Crystal & Symmetry & Case & Theory & Remark & Result \\
\hline
MgHfN$_2$ & R$\bar{3}$m & at 5 GPa & r2SCAN meta-GGA & without LO-TO splitting & highest zone-center phonon frequency 684 cm-1 \\
Heusler TiCu$_2$Al & - & +3% uniaxial strain along [110] & DFT (PBEsol) & - & lowest optical phonon at the zone centre (negative if imaginary) 129.7 cm⁻¹ \\